DFT results

At the r2SCAN+SOC level, a (0001)-oriented PtRh3Ir3 surface (#148) (film 8.8 angstroms in thickness) (remark: doubtful: it includes the strain energy of another functional's geometry) shows a surface formation energy of 2.23 J m⁻².
At the HSE06 hybrid DFT level, a sheet of TaMoSe4 shows a density of states within about 0.4 eV of the Fermi energy of 0.349 states/eV per atom.
According to HISS, a (100)-oriented Cu3Ni surface (#139) (film 7.1 angstroms in thickness) (remark: doubtful) has a density of states within about 0.2 eV of the Fermi energy of 0.190 states/eV per atom.
According to PBEsol+DMFT, the point defect Cu_i^0 in MoLa3O6 (#148) (40-atom host supercell) (remark: not the ground state) has a highest long-lived on-site d-electron moment in the paramagnetic (PM) phase of 2.768 μB and a highest instantaneous on-site magnetic moment of the d electrons of 2.939 μB.
At the BEEF-vdW level, a (001)-oriented Co8Mo surface (#139) (film 7.0 angstroms in thickness) (remark: doubtful) shows a density of states within about 0.2 eV of the Fermi energy of 1.320 states/eV per atom, a spin polarization near the Fermi level of -57.33 % and a maximum spin magnetic moment on a single atom of 1.627 μB.
At the r2SCAN meta-GGA level, a neutral Y-on-Ag antisite in BaYAgSSe2 (Cmcm) (36-atom cell) shows a mean outward relaxation of the nearest neighbours around the defect of 0.054 Å and a max. displacement of host atoms of 0.209 Å.
According to AK13, GaAlIn3BP6 (Cm) has a harmonic mean of the directional hole effective masses of 0.381 m_e.
At the HSE06 hybrid DFT level, a (001)-oriented TlCO2H surface (#52) (film 5.8 angstroms in thickness) shows a theoretical min. direct gap of 4.032 eV.
According to HSE06 hybrid DFT, the point defect Sb_Mo (site 3 of 3) in Cr2Mo3W3N8 (#156) (doped with 16.7% antimony) has a density of states within about 0.4 eV of the Fermi energy of 0.312 states/eV per atom.
According to r2SCAN+SOC, Zr6Hf3N (#36) has a formation energy of -0.42 eV atom⁻¹.
According to HSE06 hybrid DFT, the (110) surface of Ag2GeS2Se (Cmc21) (12.0 Å film) has an average nearest-neighbor distance ⟨d_NN⟩ of 2.321 Å, a film thickness measured between the outermost atomic centers of 10.98 Å and a shortest interatomic distance of 2.130 Å.
According to DFT (PBEsol), a (100)-oriented TaRb2FrTe4 surface (#121) (film 8.7 angstroms in thickness) has a theoretical min. direct gap of 1.395 eV.
According to r2SCAN+rVV10, Cd4MgSeTe4 (#8) (remark: doubtful: it includes the strain energy of another functional's geometry) has a formation energy of -0.65 eV atom⁻¹.
At the r2SCAN meta-GGA level, BaPd5Ga2 (Immm) shows a density of states within about 0.2 eV of the Fermi energy of 0.280 states/eV per atom.
According to PBE0, Ga4HgAs4Se (#160) has a theoretical largest spacing between adjacent energy levels near the Fermi level of 1.566 eV and a theoretical gap between the highest occupied and lowest unoccupied levels of 1.566 eV.
According to r2SCAN-L, Sc4CdAg (Cmmm) (remark: doubtful: it includes the strain energy of another functional's geometry) has a mixing energy relative to Sc2Cd and Sc2Ag in the I4/mmm structure of 9.934 meV/atom.
According to HSE06 hybrid DFT, the point defect Al_Ru in L12 Ru3Nb (on 1 of 24 sublattice sites) (remark: doubtful) has a substitution energy of -1.28 eV.
At the HSE06 hybrid DFT level, the point defect Ni_Ir in Ir2NbTiY (#119) (on 1 of 10 sublattice sites) shows a density of states within about 0.4 eV of the Fermi energy of 0.513 states/eV per atom.
At the DFT-LDA level, PtIr (#129) shows a density of states within about 0.4 eV of the Fermi energy of 1.169 states/eV per atom.
At the PET-OMat-S (machine-learned potential) level, the point defect Va_Cu^0 (site 2 of 4) in Al3Cu7Ag2 (#44) (relative to the pure elements, supercell of 36 atoms) shows an E_f of 0.72 eV.
According to DFT (PBEsol), the point defect Va_Ru^0 in ZnRu2Ba3O9 (#164) (30-atom host supercell) has a density of states within about 0.4 eV of the Fermi energy of 0.626 states/eV per atom.
According to HSE06 hybrid DFT, a (010)-oriented BiSrO2Cl surface (#11) (film 8.4 angstroms in thickness) has an IP of 6.24 eV.
At the DFT-LDA level, a (100)-oriented Gd2S3-type Sc2O3 surface (film 5.6 angstroms in thickness) shows a conduction band minimum below the vacuum level of 3.51 eV.
According to r2SCAN meta-GGA, the point defect Li_Pb in Zn2CdPbSe4 (#82) (on 1 of 4 sublattice sites) (remark: doubtful) has a total spin magnetic moment of the cell of 0.111 μB and a maximum spin magnetic moment on a single atom of 0.065 μB.
At the optB86b-vdW level, Ru5Co7 (P3m1) shows a density of states within about 0.4 eV of the Fermi energy of 1.152 states/eV per atom, a spin polarization near the Fermi level of -15.37 % and a maximum spin magnetic moment on a single atom of 1.615 μB.
According to SG4, the point defect Y_Zr in Pd4TiZrHfAs4 (#6) (on 1 of 4 sublattice sites) has a theoretical gap between the highest occupied and lowest unoccupied levels of 0.000 eV.
According to HSE06 hybrid DFT, Ir4InY3O14 (#166) has a mixing energy relative to Y2Ir2O7 and In2Ir2O7 in the Fd-3m structure of -20.64 meV/atom.
At the r2SCAN meta-GGA level, a neutral In vacancy (site 5 of 6) in In3PSb2 (P3m1) (36-atom cell) shows a mean outward relaxation of the nearest neighbours around the defect of -0.678 Å and a max. displacement of host atoms of 2.437 Å.
At the PET-OMat-S (machine-learned potential) level, Pt7Cu5 (C2/m) (remark: without LO-TO splitting) shows a top zone-centre optical mode of 208 cm^-1.
According to DD-r2SCANH, Cd2MgS2Se (#8) has a theoretical largest spacing between adjacent energy levels near the Fermi level of 3.096 eV and a theoretical gap between the highest occupied and lowest unoccupied levels of 3.096 eV.
According to HSEsol, Sb substituting for Mo (site 1 of 3) in WMo5N6 (R32) (1 in 20) has a density of states within about 0.4 eV of the Fermi energy of 0.372 states/eV per atom.
According to DFT-LDA, the point defect Ir_Si in epsilon-FeSi (#198) (doped with 12.5% iridium) (remark: doubtful: the moment doesn't fit the electron count, so bands are partly filled on this k-mesh) has a total spin magnetic moment of the cell of 7.708 μB and a maximum spin magnetic moment on a single atom of 1.794 μB.